First-principles data

compound & space group & case & functional & remark & result \\
\hline
amorphous GaZnO_x (Ga/Zn = 2/1) & - & Ga atom (bonded to 5 O; 3.31 Å from the defect) at an O vacancy holding one H (charge -1; as H on metal; the missing O was bonded to 3 Ga; nearest metals Ga at 1.7 Å, Ga at 1.8 Å, Ga at 2.2 Å, Zn at 2.9 Å and Ga at 3.1 Å) & r2SCAN & not checked against measurements; a learned potential made the glass; metals trap two of the electrons; without the cell's charged background, about 0.2 eV higher per unit of positive charge; with the core hole its sign may differ & Ga 1s XPS binding energy shift (initial-state approximation) referenced to the mean of all Ga sites in the defect-free film 0.08 eV; initial-state Ga 1s core-level binding energy shift relative to the same atom in the defect-free structure -0.11 eV \\
cuprite Cu$_2$O & - & Ir at the Cu position & r²SCAN with HSE06 band edges & not converged with the cell's size; spin-orbit coupling matters here, and is left out; less sure for a partly filled d or f shell; a charge may not be stable & transition level ε(+2/+1) measured from the VBM 0.28 eV; transition level ε(+2/+1) measured down from the CBM 1.76 eV \\
reaction Rh(MeCp)(chd)* → Rh(cyclo[C(CH2)CHCHCHCH])(chd)* + H* on Rh(111) precovered with 10.2 H per nm² & - & 1.57 nm² cell, chd: 1,3-cyclohexadiene & harmonic transition-state theory on r²SCAN+rVV10//rev-vdW-DF2 & the same calculation in rev-vdW-DF2 missed its lab check on clean surfaces' barriers; the slab's lower magnetic state isn't used; may be too fast, as any rise to the separated fragments isn't counted & log10 of the forward rate coefficient in s⁻¹ at 200 °C 10.3; log10 of the forward rate coefficient in s⁻¹ at 300 °C 10.7; log10 of the forward rate coefficient in s⁻¹ at 400 °C 11.0 \\
gaseous Ru(acac)2(CO)2 & - & name: bis(acetylacetonato)dicarbonylruthenium & G0W0@ωB97X-D3(BJ)//ωB97X-D3(BJ) & not checked against measurements & E$_B$ of occupied level 1 (numbered from the HOMO, degenerate levels grouped) 8.0 eV; E$_B$ of occupied level 2 (numbered from the HOMO, degenerate levels grouped) 8.4 eV; E$_B$ of occupied level 3 (numbered from the HOMO, degenerate levels grouped) 8.8 eV; E$_B$ of occupied level 4 (numbered from the HOMO, degenerate levels grouped) 9.6 eV; E$_B$ of occupied level 5 (numbered from the HOMO, degenerate levels grouped) 9.8 eV; E$_B$ of occupied level 6 (numbered from the HOMO, degenerate levels grouped) 10.3 eV \\
vacuum-separated Hf$_{0.5}$Zr$_{0.5}$O$_2$ (011) slab containing 8 cation planes and constructed from the antipolar orthorhombic structure (space group Pbca) & - & indexed on a 10.0 × 5.2 × 5.1 Å cell, Hf and Zr in alternate planes, with 3 H2O taken up on each face per 73 Å² cell & LDA on r²SCAN+rVV10 geometries & the same calculation in r2SCAN+rVV10 missed its lab check & surface energy per unit area (mean of both faces, relative to the crystal and free H2O at 0 K) 0.50 J m⁻²; energy of adsorption on the initially bare film, per H$_2$O (negative when energetically favoured) -2.240 eV \\
wurtzite GaN & No. 186 & Li at the Ga position complexed with a F interstitial defect, charge -1, atom: F with 1 N at 1.49 Å and 1 Li at 1.75 Å, part of the defect & PBEsol ΔSCF on r²SCAN geometries & such values missed their lab check, which had only other elements & F 1s core-level binding energy shift relative to substitutional F on the N site in charge state +2 -1.52 eV \\
Si$_2$N$_2$O & No. 36 & C at the N position complexed with P at the Si position, charge -1, spin 1/2, about C1 symmetry, nucleus: N with 2 Si at 1.72 to 1.73 Å and 1 P at 1.74 Å, 1.74 Å from the atom with the most spin & DD-PBE0 on HSE06 geometries & this charge is never the stable one & isotropic ¹⁴N hfcc 23.4 MHz; nitrogen-14 anisotropic hyperfine parameter (A∥ − a)/2 1.58 MHz; ¹⁴N nuclear quadrupole coupling constant -3.01 MHz; local spin population from Voronoi analysis 0.040 electrons \\
a free-standing (0001) film of 7 cation layers cut from α (corundum, R-3c) Al2O3 & - & indexed on a 4.8 × 4.8 × 13.0 Å cell, 2×2 cell, bare, doped with 1 Sc for Al per 78 Å² cell, dopants in the outermost cation layer & r²SCAN+rVV10 & this method missed its lab check & segregation energy relative to the film centre, negative if favourable -0.614 eV per Sc \\
gaseous ZnMe(OAc) & - & name: (acetato)(methyl)zinc & CCSD(T)//ωB97X-D3(BJ) & not checked against measurements; the ion is at best metastable & adiabatic electron affinity E$_{ea}$ -0.07 eV; vertical detachment energy (VDE) of the anion 1.06 eV \\
dangling bond of Ge3≡Ge• type near the Ge(001)/GeO$_2$ interface & - & 1.5 Å into the Ge from interface 2, total charge 0, reaction: Ge-H + HF → Ge-F + H2 & HSE06 & one path at one site in one model; the reactants have a lower arrangement; not checked against measurements & IS energy vs. isolated neutral passivated site + HF(g) 0.10 eV \\
α-AlF3 & R-3c & C on Al's site & HSE06 & the host's gap may be too narrow; this method missed its lab check & transition level ε(−3/−4) measured from the VBM 10.20 eV; transition level ε(−3/−4) measured down from the CBM 0.34 eV \\
interstitial F in a stack of amorphous HfO2 between Ru(0001) electrodes & - & 7.4 Å from the electrode's outer plane at interface 1, in the amorphous HfO2, 10.5×10¹³ per cm² & HSE06 & one site in one model; includes another atom's leaving its site; run without spin & Bader charge transfer from defect to electrode, in electrons gained by the electrode -0.59; closest-neighbor bond length of the F atom, to Hf 2.130 Å; net atomic charge of F from Bader analysis -0.81 e \\
ferroelectric orthorhombic (Pca2_1) Hf$_{0.5}$Zr$_{0.5}$O$_2$ with 3.12% uncompensated oxygen vacancies (per O site) & - & (111) film at +2% biaxial strain, one quasi-random Hf16Zr16O62 cell, uniform polarization reversal with oxygen crossing the cation planes, through Pbcm & r²SCAN+rVV10 & - & average volume per cation in the transition-state structure 33.41 Å^3; theoretical E$_g$ (at the transition state) 1.93 eV \\
InGaZnO$_4$ & No. 10 & Al at the Ga position complexed with a F interstitial defect, with its cations ordered, net spin 1 μB at charge 0 and 0 μB at charge -1 & r2SCAN & such energies were too low in their lab check & E$_{em}$ for electron capture at q = 0 (vertical, if radiative) 1.06 eV; E$_{abs}$ for hole photoemission to the valence band from q = 0 (vertical) 0.73 eV \\
Pt$_2$Si & No. 139 & unsupported (112) film with a thickness of 1.43 nm, made, 7 atomic layers & PBEsol on rescaled r²SCAN geometries & - & DOS at E$_F$ 0.318 states/(eV atom) \\
Al(N(CH$_3$)$_2$)2I* → Al(N(CH$_3$)$_2$)2* + I* on the Al-terminated D0₂₃ ZrAl$_3$(110) surface & - & - & harmonic transition-state theory on optB88-vdW//rev-vdW-DF2 & the same calculation in rev-vdW-DF2 missed its lab check on barriers & log10 of the forward rate coefficient in s⁻¹ at 200 °C 8.9; log10 of the forward rate coefficient in s⁻¹ at 300 °C 9.6; log10 of the forward rate coefficient in s⁻¹ at 400 °C 10.0; log10 of the site-normalized backward rate constant in s⁻¹ at unit coverages, 300 °C 8.1; log10 of the reaction probability per gas-surface collision at 300 °C 0.0 \\
fluorinated ($\bar{1}$11) surface of monoclinic HfO$_2$ with 18.3 F atoms per nm² & - & N atom (bonded to H, N and C) of intact adsorbed benzotriazole, coverage 0.76 per nm² & PBEsol ΔSCF on r²SCAN+rVV10 geometries & not checked against measurements; the surface is metastable, as it has a lower form; a bond of the surface opens & core-level N 1s binding-energy shift (relative to N bonded to H, C and N in gaseous benzotriazole) 1.45 eV \\
AuAl$_2$ & No. 225 & unsupported (110) film with a thickness of 1.06 nm, made, 5 atomic layers, 300 K, current along [001] & PBEsol + non-self-consistent spin-orbit coupling on rescaled r²SCAN geometries & not checked against measurements & width-normalised Sharvin conductance G$_{Sh}$/W 6.80 G₀/nm; Sharvin conductance per unit cross section G$_{Sh}$/A 0.497 ×10¹⁵ S/m²; area-normalized ballistic conductance relative to bulk 0.751; relative conductivity σ/σ$_{bulk}$ (constant-τ approximation, same τ for both) 0.433 \\
SiHCl$_2$ adsorbed on a Ni/Si-terminated NiSi(111) slab already carrying 1.3 iPr-amd per nm² & - & 1.54 nm² cell, iPr-amd: N,N'-diisopropylacetamidinate & rev-vdW-DF2 & this method missed its lab check on clean surfaces; the clean surface's cell may differ in width & ΔE$_{ads}$ relative to the clean surface (positive = weaker adsorption) 0.06 eV \\
a Ga dangling bond (backed by three N) with added NH2 near the interface of SiO2 on the polar faces of GaN & - & 0.6 Å into the GaN from interface 1, the Ga face, (0001), of GaN against SiO2 & r2SCAN & one site in one model; a metastable level in HSE06; a lower structure may be missing; the passivant also bonds to other atoms; its depth differs with its charge; the same calculation in HSE06 missed its lab check & ε(+2/+1) − E$_{VBM}$, GaN 0.30 eV \\
amorphous In-Ga-Zn-O (In:Ga:Zn = 5:1:6) & - & Zn atom (with a share of the trapped electrons; neighbours O at 1.92, 2.03 and 2.11 Å; nearest metal In at 2.56 Å; 1.76 Å from the defect) at an O vacancy with one H 3.7 Å away (charge -1; as H on metal; the missing O was bonded to 2 In and 2 Zn; the metals nearest to the vacant site are Zn at 1.8 Å, In at 2.0 Å, Zn at 2.3 Å, In at 2.7 Å and In at 3.4 Å) & LAK on r²SCAN geometries & such values missed their lab check; a learned potential made the glass; it may ionize in a larger cell; metals trap two of the electrons, and in HSE06 such forms are almost never as stable as charge +1 & C_Q(⁶⁷Zn) -19.6 MHz; EFG tensor asymmetry 0.68 \\
wurtzite CdS & P63mc & Se on S's site, with the pure elements as reservoirs & rev-vdW-DF2 with HSE06 band edges & not checked against measurements & E$_{form}$ (E$_F$ at midgap) 0.22 eV; most stable charge state with the Fermi level at midgap 0.00 e \\
solid Er(C2H12B2N)3(thf) (C2H12B2N has SMILES [BH3-][N+]([BH3-])(C)C) & - & molecular crystal, space group Pca21, 8 formula units per primitive cell, an ordered model of a disordered crystal & rev-vdW-DF2 & - & mean bond length ⟨d(Er–O)⟩ 2.422 Å; mean bond length ⟨d(Er–B)⟩ 2.761 Å; shortest intermolecular d(H···H) 1.91 Å; shortest intermolecular d(C···H) 2.73 Å; shortest intermolecular d(B···H) 2.89 Å \\
baddeleyite (ZrO$_2$) & - & Ag at the Zr position, net spin 1 μB at charge +2 and 0 μB at charge +1, in a metastable form at charge +1 & HSE06 & the same atoms are lower as another defect; the host also self-traps holes; such energies were too low in their lab check & E$_{abs}$ for hole photoemission to the valence band from q = +2 (vertical) 1.50 eV \\
clean monoclinic WO$_3$(001) surface & - & etch step *OH + *OH → *O + H2O(g) (H2O forming from OH and a neighbouring OH; once the site has reacted with 2 HF), 1.08 nm² cell & HSE06-D3(BJ)//r²SCAN+rVV10 & not checked against measurements; the initial surface may have a lower form & activation energy E$_a$ 0.79 eV; transition-state energy relative to the adsorbed products 1.17 eV \\
NbN & No. 187 & Mn diffusion by exchange with a vacancy, on Nb's site, paired with a vacancy of Nb & PBEsol on r²SCAN geometries & the same calculation in r2SCAN missed its lab check & activation energy of diffusion at a fixed vacancy concentration 2.60 eV \\
hydroxyl-terminated wurtzite ZnO(0001) with bridging OH at a surface density of 5.6 nm⁻² & - & C atom (in C8H24N4Ta; bonded to 3 H and N; one of 8 alike) of the adsorbed product of the step O-H* + Ta(NMe2)5 → O-Ta(NMe2)4* + HNMe2, coverage 0.92 per nm² & PBEsol ΔSCF on r²SCAN+rVV10 geometries & its lab check passed, but had no case like this; the slab has an unscreened polarization field; the slab's own field lowers the top's lines by roughly 0.2 eV against the substrate's; the product may have lower forms & C 1s binding energy (referenced to the vacuum level of the adsorbate-free surface, calibrated to one measured line) 288.32 eV \\
short-circuited IrAl(110)/ZrO$_2$(001)/IrAl(110) capacitor with a ferroelectric Pca2_1 film & - & 8 cation planes thick, CsCl-type IrAl strained to fit the film, abrupt single-domain model, polarization counted from cubic fluorite & TASK on r²SCAN+rVV10 geometries & the same calculation in r2SCAN+rVV10 missed its lab check; includes any change in the interface's bonding & change in the interfacial barrier E$_C$ − E$_F$ on ferroelectric switching (P away from minus toward the electrode) -0.41 eV \\
Ge(100)-(2×1), with one H on each dimer atom & - & reaction Ge-H* + SiCl4 → Ge-Cl* + SiHCl3 (ligand's swap with surface hydrogen), 1.28 nm² cell & r²SCAN+rVV10 & not checked against measurements & E$_{ads}$ of the unreacted molecule (negative = bound) -0.34 eV; energy of reaction between isolated reactants and isolated products 0.08 eV; energy of reaction from isolated reactants to adsorbed products, before any product desorbs -0.22 eV; E$_{des}$ of the gaseous product 0.30 eV \\
electron-induced ion-pair dissociation of gaseous YCl$_2$(NiPr$_2$) into the YCl$_2$⁻ anion and a rearranged NiPr$_2$⁺ cation & - & - & PBE0-D3(BJ)//ωB97X-D3(BJ) & not checked against measurements & 0 K thermochemical threshold energy 7.09 eV \\
amorphous In-Zn oxide (In:Zn = 1:3) & - & O atom (bonded to 3 In; 3.42 Å from the defect) at an O vacancy holding one H (charge +1; as H on metal; the missing O was bonded to 3 In and 1 Zn; nearest metals In at 2.0 Å, In at 2.3 Å, Zn at 2.6 Å, In at 2.7 Å and In at 3.6 Å) & r2SCAN & such values missed their lab check; a learned potential made the glass & ¹⁷O quadrupole coupling constant (C_Q) 4.66 MHz; EFG tensor asymmetry 0.30 \\
amorphous In-Ga-Zn oxide (In:Ga:Zn = 1:3:2) & - & In atom (neighbours O at 2.10, 2.11, 2.11, 2.15 and 2.21 Å; nearest metal Ga at 3.04 Å; 4.73 Å from the defect) at an O vacancy holding one H (charge 0; as H on metal; the missing O was bonded to 1 In and 2 Ga; nearest metals Ga at 1.7 Å, In at 2.2 Å, Ga at 2.8 Å, Ga at 2.8 Å and Ga at 3.3 Å) & HSE06 on r²SCAN geometries & not checked against measurements; a learned potential made the glass; this method's Ga and In couplings were 30 to 70% too small in two measured radicals; the isotropic part lacks core polarization; this form is never the stable one in HSE06 & ¹¹⁵In isotropic hyperfine coupling constant 64.8 MHz; smallest-magnitude principal value of the ¹¹⁵In hyperfine tensor 63.4 MHz; middle eigenvalue of the In-115 hyperfine matrix (ordered by magnitude) 63.8 MHz; A$_{max}$(¹¹⁵In) (hyperfine principal value of largest magnitude) 67.2 MHz \\